Calculated properties

DFT (PBEsol) run on WIn2SbO8 (Cmmm) finished: bulk modulus = 163 GPa
DFT (r2SCAN) run on KAg2BiCl6 (R-3) finished: mean electron effective mass = 1.01 electron masses
DFT (r2SCAN) run on ordered Al2As0.5Sb0.5Bi (P2/m), at 0.5 GPa finished: density of states within about 0.2 eV of the Fermi level = 0.422 states/eV per atom
mBEEF run on NiPtH6 (R-3) finished: volume = 8 Å³ per atom
DFT (PBEsol) run on Y2GaSb4 (P-4m2) finished: lowest optical phonon at the zone centre (negative if imaginary) = 54.33 cm⁻¹, resistivity from phonons at 300 K (in the basal plane) = 20.21 μΩ cm, resistivity from phonons at 300 K (along c) = 140.9 μΩ cm, electron-phonon coupling constant λ = 0.728, electrons' mean free path at 300 K = 9.582 nm
r2SCAN+rVV10 run on MgPb5ZnTe7 (R3m) finished: formation energy = -0.4 eV per atom
DFT (LDA) run on γ-InSe (R3m), -1.6% uniaxial strain along [11-20] finished: energy relative to the unstrained cell = 1.327 meV/atom, uniaxial stress, positive in tension = -0.956 GPa
DFT (PBEsol) run on MgB2GeO6 (R-3), +3% biaxial strain in the (11-20) plane (remark: without LO-TO splitting) finished: highest zone-center phonon frequency = 1224 cm⁻¹
hybrid DFT (HSE06) run on NaLaSSe (R3m) finished: mean electron effective mass = 0.56 electron masses
DFT (PBEsol) run on B3As2Sb (Imm2), +1.2% biaxial strain in the (010) plane finished: volume = 15 Å³ per atom
GAM run on ordered In0.5Al0.25Ga0.25As0.5Sb0.5 (Pm), +3% biaxial strain in the (001) plane finished: calculated band gap = 0.0 eV
LDA (VWN) run on WMo2Pt (P42/mmc) finished: density of states within about 0.2 eV of the Fermi level = 0.933 states/eV per atom